Calculated properties

Boltzmann equation in PET-MAD, on a structure that the potential relaxed and DFT didn't gives YAg2BiSe4 (R-3m) (temperature: 200) a wave-like tunneling fraction of κ_L at 200 K from the Boltzmann transport equation with a machine learning potential of 35 %, a four-phonon scattering fraction for heat-carrying phonons at 200 K (BTE, MLIP) of 17 % and a mean free path above which phonons carry half of the heat at 200 K (Boltzmann transport, machine-learned potential) of 2.2 nm.